| Compound | Symmetry | Case | Method | ²⁷Al quadrupolar coupling constant [MHz] | Local spin population from Voronoi analysis [electrons] |
|---|---|---|---|---|---|
| wurtzite AlN | P6₃mc | chromium-on-aluminum substitution (CrAl), charge -2, spin 5/2, about C3v symmetry, nucleus: Al with 4 N at 1.87 to 1.90 Å, 5.3 Å from the atom with the most spin, mean of 6 alike | DD-PBE0 on HSE06 geometries | 2.18 | 0.002 |
| alpha-Al2O3 | R-3c | Ca on Al's site next to Hf on Al's site, charge +1, spin 1/2, about C1 symmetry, nucleus: Al with 6 O at 1.79 to 2.18 Å, 2.18 Å from the atom with the most spin | PBEsol on HSE06 geometries | -6.90 | -0.002 |